Simulation summary

K3NaMo2O8 (C2/c); DFT-HSE06; theoretical E_g (direct): 6.00 eV; theoretical electronic band gap E_g with SOC included: 5.98 eV